Calculations on zinc-blende boron nitride with GW (G0W0 from PBE) yield a calculated energy band gap of 6.10 eV. As measured, it has a band gap of 6.5 eV (cubic, 300 K).
Calculations on Heusler Ni2MnSb (Fm-3m, #225) (-1% uniaxial strain along [001]) with LDA yield a total magnetic moment per atom of 1.01 μB per atom. As measured, unstrained Ni2MnSb (L21, Fm-3m) has a saturation moment per atom of 0.88 μB (spontaneous magnetisation at 4.2 or 5 K).
With HSE06, we obtain for orthorhombic PdCo3Fe (Imm2, #44) (remark: doubtful: it includes the strain energy of another functional's geometry) a heat of formation of -0.14 eV atom⁻¹.
With SOGGA, we obtain for rhombohedral GaZnCu2Y4 (R-3m, #166) a heat of formation of -0.33 eV atom⁻¹.